DFT results

| crystal | space group | system | method | calculated band gap [eV] |
|---|---|---|---|---|
| V2GaC | P63/mmc | (10-10) surface, 5.0 Å film | HISS | 0.0 |
| Yb₄H₄Br₃Cl | No. 107 | - | HSE06 hybrid DFT | 2.9 |